Calculated properties

Si₀.₅Ge₀.₅(100)-(2×1):H surface (one H per dimer atom), reaction Si-H* + BCl3 → Si-BCl2* + HCl (ligand exchange on a hydrogen-ended surface), 1.22 nm² slab cell by transition-state theory on HSE06-D3(BJ)//r2SCAN+rVV10 (remark: not checked against measurements; one random arrangement of the alloy) -> common logarithm of the rate constant in s⁻¹ for the adsorbed reactant to cross the barrier at 300 °C 0.2, common logarithm of the rate constant in s⁻¹ for the adsorbed reactant to cross the barrier at 400 °C 2.0
the gas-phase reaction IrCp(CO)(py) → IrCp(CO) + pyridine, py: pyridine by a collision-limit estimate on r2SCAN-D4//PBE0-D3(BJ) (remark: not checked against measurements; a ground state's spin is unsure) -> upper limit of log10 k∞ (k∞ in s⁻¹) at 200 °C 0.2, upper limit of log10 k∞ (k∞ in s⁻¹) at 300 °C 3.6, upper limit of log10 k∞ (k∞ in s⁻¹) at 400 °C 5.9
diamond cubic Si [Fd-3m], Pt on Si's site, in its lowest form at each charge by r²SCAN (remark: the spin is unsure) -> lowest eigenvalue of the elastic dipole tensor in charge state 0 (positive for lattice expansion) -5.4 eV, median of the three elastic dipole tensor eigenvalues for the defect with charge 0 (positive when the crystal tends to expand) -5.4 eV, largest principal value of the elastic dipole tensor in charge state 0 (positive for lattice expansion) 7.7 eV
rupture of the Si–N linkage of Si(OH)₃–NH₂ (a molecular model of silicon nitride) on reaction with the F⁻ ion in water, associative attack at 1 molar etchant, with 3 more water molecules included explicitly by ωB97M-V/SMD//B3LYP-D4 (remark: this method missed its lab check; ωB97M-V's Si-N barriers are far below those from measured etch rates) -> effective activation Gibbs energy at 25 °C (maximum rise above the lowest preceding minimum, reactants included) 46.0 kJ mol⁻¹, log10 of the pseudo-first-order Eyring rate constant per bond in s⁻¹ at 25 °C and 1 mol/L etchant 4.7, common logarithm of the per-bond second-order rate constant k2 in L mol⁻¹ s⁻¹ (Eyring theory, 25 °C, infinite dilution) 4.7
a (111) superlattice of perovskite SrTiO3 and BaTiO3, 1 and 3 cation planes in turn, stress-free, space group R3m, pseudocubic axes a ≤ b ≤ c, single domain at 0 K and fixed strain by GGA-PBEsol (remark: the same calculation in r2SCAN+rVV10 missed its lab check; the cell is polar, so this may be a frozen ferroelectric's response; omits the quantum motion that keeps real SrTiO3 non-polar) -> out-of-plane dielectric constant between fields of ±1 MV/cm 46.9, polarization induced by 1 MV/cm (normal to the layers, in the stiffer sense) 3.63 μC/cm², energy density stored at 1 MV/cm (normal to the layers, in the stiffer sense) 1.75 J/cm³, polarization induced by 1 MV/cm (normal to the layers, in the softer sense) 4.50 μC/cm², energy density stored at 1 MV/cm (normal to the layers, in the softer sense) 2.34 J/cm³
beryllium selenide [No. 216], ISF lying in the (111) plane by HSE06 on r2SCAN geometries -> planar fault energy 36.8 mJ/m²
gaseous TaCl3(NMe2), name: trichloro(dimethylamido)tantalum by PBE0-D3(BJ)//ωB97X-D3(BJ) (remark: not checked against measurements; a ground state's spin is unsure) -> adiabatic electron affinity (AEA) 0.99 eV, anion VDE 1.59 eV
amorphous HfO2 with 6.7 OH per nm², reaction O-H* + Ru(EtCp)2 → O-Ru(EtCp)* + EtCpH (Ru(EtCp)2 = bis(ethylcyclopentadienyl)ruthenium) at a full inhibitor layer of 3-hexyne (bound by hexyne + H* → C6H11*; 2.5 per nm²), less one molecule per cell,, 1.19 nm² cell by HSE06-D3(BJ)//r2SCAN+rVV10 (remark: not checked against measurements; from a constrained structure, not a true saddle; one patch of a glass that a learned potential made) -> ΔETS (vs. separated reactants) 1.56 eV, change in transition-state energy on inhibition, inhibited minus uninhibited, most favourable site on each surface 0.84 eV
octafluorocyclobutane adsorbed on bare α-quartz SiO2(0001), closed by siloxane bridges, coverage 0.70 × 10¹⁴ cm⁻², molecular state by r2SCAN+rVV10 (remark: not checked against measurements) -> energy of adsorption, negative when adsorption is favorable -0.34 eV
splitting of MoO(OH)Br₂* into co-products MoOBr₂* and OH* on the (321) face of molybdenum by RPBE//rev-vdW-DF2 (remark: further bonds break past the saddle) -> forward activation barrier from the adsorbed reactant 0.27 eV
the gas-phase dissociation InH2(OEt) → InH(OEt) + H by PBE0-D3(BJ)//ωB97X-D3(BJ) (remark: not checked against measurements) -> bond cleavage energy at 0 K 2.80 eV
wurtzite ZnO [P63mc], F on O's site next to N on O's site, charge +1, spin 1/2, about Cs symmetry, nucleus: F with 4 Zn at 2.15 to 2.24 Å, part of the defect, 3.21 Å from the atom with the most spin by HSE (remark: in a test radical the isotropic part was over 25% off the all-electron value) -> ¹⁹F hyperfine A-tensor eigenvalue with the smallest absolute value -11.8 MHz, principal value of A(¹⁹F) with the second-largest magnitude -12.9 MHz, principal value of A(¹⁹F) with the largest magnitude -13.2 MHz, core-polarization contribution to the isotropic ¹⁹F hyperfine constant 1.09 MHz
initially bare TiN(100), then modified (N replaced by 2 O: 2.8 per nm²), recoil ejection of TiO from the surface, kick along the outward normal to the group TiO as a whole, which has 3 Ti-N and 2 Ti-O bonds to the surface and whose Ti lies 1.64 Å below the highest atom, 0.71 nm² cell at 0 K by r²SCAN (remark: not checked against measurements) -> frozen-geometry removal energy E_rem of neutral TiO 6.92 eV
O vacancy holding one H in amorphous Ga-Zn oxide (Ga:Zn = 1:1), H bound to a pair of Zn atoms at distances of 1.67 and 1.82 Å, q = 0, no O closer to H than the one at 2.52 Å by r²SCAN (remark: a learned potential made the glass) -> Bader net charge on hydrogen -0.45 e
gas-phase elimination of an atomic chlorine anion from CoCl(CO)₃⁻ to leave Co(CO)₃ by ωB97M-V//ωB97X-D3(BJ) (remark: not checked against measurements) -> energy change on dissociation at 0 K 1.72 eV
AlN(10-10), with one OH on each top Al and one H on each top N, after adsorbing 6.5 HF per nm², 0.93 nm² cell by r2SCAN+rVV10 (remark: a rebuilt layer, which a real surface needn't reach; the starting surface has a lower form) -> mean net atomic charge (Bader) before modification, surface Al that gains 2 added F neighbors 2.52 e, avg. Bader partial charge, surface Al carrying 2 added F, after modification 2.57 e, average initial length of the Al–N back bonds left unbroken by the modification, for surface Al atoms that bond to 2 added F 1.891 Å, average length of the unbroken Al–N back bonds after surface modification, for surface Al atoms with 2 added F attached 1.971 Å
gas-phase reaction Nb(NMe2)5 + SiH4 → NbH(NMe2)4 + SiH3(NMe2) by ωB97M(2)//PBE0-D3(BJ) (remark: not checked against measurements) -> 298 K reaction enthalpy 24.3 kJ mol⁻¹
rutile TiO2 [P42/mnm], Ga on Ti's site, in the growth that favours it most, with chemical potentials relative to the elements of -3.57 eV for Ga and -7.76 eV for Ti by r2SCAN with HSE06 band edges (remark: not checked against measurements) -> E_f(q = +1, EF = E_VBM) 1.90 eV, E_f(q = -1, EF = E_VBM) 2.12 eV, defect formation energy at mid-gap 0.43 eV
baddeleyite (zirconia), complex of interstitial F and interstitial H, lowest formation energy configuration for each q by DD-r2SCAN (remark: the pair may not be bound; not checked against measurements) -> relaxation volume at charge -2, Fermi level at the top of the valence band 6.9 Å³, V_rel (q = -2, EF = CBM) 6.2 Å³, formation energy shift per percent of tensile biaxial (001) strain, q = -2, at EF = EV -73 meV/%, strain derivative of the defect formation energy under uniaxial tension along [100], charge state -2, Fermi level at the VBM -86 meV/%
the gas-phase reaction BiH2(iPr) → BiH + C3H8 by CCSD(T)//PBE0-D3(BJ) (remark: not checked against measurements; the products need a change of spin) -> HTS − H_reactants at 298 K, single step 142.2 kJ mol⁻¹
wurtzite GaN with Ca on 16.7% of the cation sites and Ti on 16.7% of the cation sites, stress-free, one quasi-random Ga32Ca8Ti8N48 cell by r2SCAN+rVV10 -> average volume per cation 24.72 Å³, ratio of the c to the a lattice parameter 1.589, average internal parameter u 0.3835
rhombohedral YOF [R-3m], interstitial W by HSE (remark: a lower state may be missing; this method missed its lab check on levels) -> photoluminescence linewidth at 300 K for recombination of a conduction-band electron with the defect in charge state +3 0.60 eV
copper dialuminide [No. 140], random distribution of copper vacancies, 2.9 defects per 100 lattice sites, i.e. 9% of the Cu sublattice by GGA-PBEsol -> closest Cu···Cu contact 2.39 Å, minimum Cu–Al nearest-neighbor distance 2.46 Å, closest Al···Al contact 2.68 Å
clean (0001) surface of ruthenium, band of the rock of NH2 bonded to N and Ru (mixed with the twist of NH2 bonded to N and Ru; one mode per cell) at the reacting site after the step N2H4 → NHNH2* + H* (N2H4 dissociates at a bond to H), lateral cell size 1.0 nm² by r2SCAN+rVV10 (remark: such values missed their lab check in r2SCAN+rVV10; the product may have lower forms) -> harm. freq. 614 cm⁻¹, harmonic wavenumber after deuteration (H → D) 459 cm⁻¹
gaseous FSO3H⁺, doublet, cation of: fluorosulfonic acid by ωB97X-D3(BJ) -> E_ZPE 0.680 eV, lowest harmonic frequency 130 cm⁻¹, highest ν_harm 3628 cm⁻¹
Cu–Ru pair (neutral atoms, isolated), lowest state found, referenced to the free atoms by scalar-relativistic PBE0 (remark: not checked against measurements) -> interatomic potential at 0.3 Å 8112.1 eV, interatomic potential at 0.35 Å 5452.1 eV, interatomic potential at 0.4 Å 3772.4 eV, interatomic potential at 0.45 Å 2696.7 eV, interatomic potential at 0.5 Å 1982.3 eV, interatomic potential at 0.6 Å 1042.3 eV
MoSi2 [I4/mmm], C11b structure, in compression along [001], other stresses relaxed by r²SCAN -> smallest eigenvalue ρv² of the acoustic tensor under 12% compressive strain 141.6 GPa, smallest eigenvalue ρv² of the acoustic tensor under 16% compressive strain 71.7 GPa
a-InGaZnO (In:Ga:Zn = 10:1:1), O atom (bonded to 3 In; 3.63 Å from the defect) at an O vacancy (charge +2; the missing O was bonded to 3 In; nearest metals In at 2.3 Å, In at 2.5 Å, In at 3.0 Å, In at 3.2 Å and In at 3.5 Å) by LAK on r2SCAN geometries (remark: such values missed their lab check; a learned potential made the glass) -> C_Q(¹⁷O) 4.48 MHz
clean β-Ga₂O₃(010) surface, reaction Ga(acac)* + Hacac(g) → Ga(acac)2* + H* (on O) at a top Ga atom (originally bonded to 3 O), lateral cell area of 1.37 nm² by HSE06-D3(BJ)//r2SCAN+rVV10 (remark: not checked against measurements; a state may be metastable; crowded by its periodic images; the surface is metastable, as it has a lower form) -> ΔE of ligand uptake -2.81 eV
AlPt [No. 198], substitutional C (C_Al) in the off-centre configuration by PBEsol + defect scattering theory (remark: not checked against measurements; only the initial slope, as a whole at.% may add far less; spin-orbit coupling would change it) -> residual resistivity per atomic percent in the dilute limit 45.0 μΩ cm per at.%
Si-doped InP (F-43m, 7.3×10²⁰ cm⁻³, 3.7% of P sites substituted), neutral dopants in a periodic supercell, lattice constants fixed at the undoped r2SCAN+rVV10 values, without SOC by HSE06 on r2SCAN geometries (remark: not checked against measurements) -> band velocity at EF normalised to the undoped value after correction for band folding by the dopant array 0.99, spectral weight retained by the unfolded band at EF 73 %, relative Si weight in the band's Fermi-surface states 10 %, wavefunction weight of the undoped band on the replaced atom at kF 2.7 %
gaseous P(iPr)Cl2, name: dichloro(isopropyl)phosphine by ωB97M-V//ωB97X-D3(BJ) (remark: not checked against measurements) -> first adiabatic ionization energy 8.81 eV, adiabatic electron affinity (AEA) 0.89 eV, anion VDE 3.06 eV